RbCuHgTe₂ (I-4m2) by HSEsol => theoretical energy band gap 1.13 eV